DFT results

Q: What does DFT-PBEsol give for a (10-10) film of Mn2AlO6 (about 8 Å thick (on the ordered crystal's own axes), with Zn for the outermost Mn)?
A: The calculated band-gap energy is 0.00 eV.

Q: What does DFT-r2SCAN give for the (101) surface of TiBi2 [I4/mcm] (4.5 Å film)?
A: The calculated band-gap energy is 0.00 eV.

Task: estimate the HISS result for Cs2PdTe2 (cesium palladium telluride) [Immm].
Answer: calculated band-gap energy 1.46 eV

Q: What does BEEF-vdW give for Pd3C [R-3c]?
A: The calculated band-gap energy is 0.00 eV.

Task: estimate the r2SCAN-L result for a thin (100)-oriented layer of Pd-Zn-In compound Pd2ZnIn2 (roughly 10 angstroms thick, using the ordered phase's crystallographic axes, outermost indium atoms replaced by thallium).
Answer: calculated band-gap energy 0.00 eV

Q: What does DFT-HSE06 give for Sc7Co2Se2 (scandium cobalt selenide) [Imm2]?
A: The calculated band-gap energy is 0.00 eV.

Q: What does DFT-r2SCAN give for the (100) surface of NaAgF2 [C2/m] (10.9 Å film)?
A: The calculated band-gap energy is 2.39 eV.

Task: estimate the B1WC result for MgZn5STe3Se2 [Pm].
Answer: calculated band-gap energy 1.92 eV

Q: What does DFT-PBEsol give for the (11-20) facet of Sc-Zr-Cu-Ga compound ScZrCu4Ga2 [P-6m2] (film 4.2 angstroms in thickness)?
A: The calculated band-gap energy is 0.00 eV.

Task: estimate the SG4 result for Pd3Se4 [C2/m].
Answer: calculated band-gap energy 0.00 eV

Q: What does vdW-DF give for the Ag-Au-Sn compound AgAuSn8 [C222]?
A: The calculated band-gap energy is 0.00 eV.

Task: estimate the HSEsol result for the Ir-Pt compound IrPt3 [Pm-3m].
Answer: calculated band-gap energy 0.00 eV